FeMnNi (I4mm) by MACE-MPA-0 (machine-learned potential) => E_form 0.0 eV per atom
niobium (Im-3m, cubic), +1.5% strain applied along the [001] axis by MEAM (force field) => energy relative to the unstrained structure 1.793 meV atom⁻¹, uniaxial stress σ (positive in tension) 2.124 GPa
Mg3ZnSe4 (Amm2, orthorhombic), under biaxial strain of -1% in the (010) plane by DFT-PBEsol => energy relative to the unstrained structure 1.207 meV atom⁻¹, direction-averaged in-plane stress σ_ip (positive for tension) -0.737 GPa
Na3TeF (Pm-3m, cubic), +1.2% strain applied along the [111] axis by r2SCAN+D4 => energy relative to the unstrained structure 0.512 meV atom⁻¹, uniaxial stress σ (positive in tension) 0.675 GPa
Mo4InC2As (P-6m2, hexagonal) by PET-OMAD-S (machine-learned potential) => atomic volume 14 Å³ per atom
RbCdP (P-6m2) by HLE16 (remark: doubtful) => harmonic mean of the directional hole effective masses 0.270 m_e
EuGe2-type CaSi2 (P-3m1) by PET-OMAD-S (machine-learned potential) => E_form -0.4 eV per atom [lab value: CaSi2 (R-3m): formation enthalpy = -151 kJ/mol]
InGeGaTe3 (I4mm), +1% biaxial strain in the (100) plane by PET-OMat-S (machine-learned potential) (remark: without LO-TO splitting) => highest-frequency Γ mode without LO–TO splitting 148 1/cm
Zr3V3SiAs2 (P-62m, hexagonal) by DFT (r2SCAN) => magnetic moment per atom 0.5 μ_B/atom
monoclinic nickel diphosphide (C2/c, monoclinic) by DFT (r2SCAN) => shear modulus (VRH average) 76.62 GPa, E_VRH 189.7 GPa, E − E_pyrite -2.27 meV atom⁻¹, ν_VRH 0.238, polycrystalline P-wave velocity 6.990 km s⁻¹
AuNi5Sn2 (I4/mmm, tetragonal) by DFT (LDA) => E_form -0.2 eV per atom
AgScS2 (I-42d, tetragonal) by DFT-PBEsol => mean high-frequency relative permittivity 6.963, n_∞ (orientational average) 2.639